First-principles data

crystal  method  remark  log10 of the binding constant at 25 °C
replacement of H<sub>2</sub>O by F⁻ in aqueous [ScF<sub>5</sub>(H<sub>2</sub>O)]²⁻ to form [ScF<sub>6</sub>]³⁻  LC-ωPBE-D3(BJ)/SMD//B3LYP-D4 with no outer waters  the same calculation in ωB97M-V/SMD missed its lab check; the method's mean absolute error on like measurements is 8.8 log units  7.0